Calculated properties

compound; system; functional; remark; C_Q (e²qQ/h) of ¹¹⁵In [MHz]
amorphous In-Zn oxide (In:Zn = 5:1); In atom (bonded to 5 O at 2.12 to 2.22 Å), defect-free, quenched sample 4; LAK on r²SCAN geometries; "such values missed their lab check, which had only other elements; a learned potential made the glass"; 201